Within DFT-r2SCAN, orthorhombic KSc₂F₇ (Cmmm, no. 65) is found to have a total magnetic moment per atom of 0.00 μB/atom.

Within r2SCAN+rVV10, monoclinic Mn₄H₇ (P2₁/m, no. 11) is found to have a total magnetic moment per atom of 0.00 μB/atom.